formula, case, functional, remark, "electron barrier change due to interface doping, ΦBn(doped) − ΦBn(clean) [eV]"
PdGe(001)/Ge(111) interface with Se substituted for Ge, 1.2×10¹⁴ cm⁻², DFT-HSE06, a coarse k-mesh; an idealized interface; the same calculation in r2SCAN failed its lab check, 0.06
TaSi2(10-10)/Si(001) interface with P substituted for Si, 1.12×10¹⁴ cm⁻², DFT-HSE06, an idealized interface; the same calculation in r2SCAN failed its lab check, 0.00